Simulation summary

crystal  system  functional  remark  result
diamond (carbon)  substitutional copper impurity, net magnetization 3 μB (q = 0), 2 μB (q = -1)  DD-r2SCAN  -  generalised configuration coordinate offset ΔQ between the 0 and -1 charge states 0.87 amu^½ Å; maximum ionic displacement between the 0 and -1 charge states 0.09 Å
amorphous InGaZnO4  O atom (bonded to 1 In, 1 Ga and 1 Zn; to 2 In, 1 Ga and 1 Zn without the defect; 2.59 Å from the defect) at interstitial H (charge -1; as a hydroxyl; nearest metals Zn at 2.4 Å, Ga at 2.4 Å, Zn at 2.5 Å, In at 2.7 Å and In at 2.8 Å)  LAK on r2SCAN geometries  such values missed their lab check; a learned potential made the glass; metals trap two of the electrons, and in HSE06 such forms are almost never as stable as charge +1  ¹⁷O quadrupolar coupling constant C_Q 4.56 MHz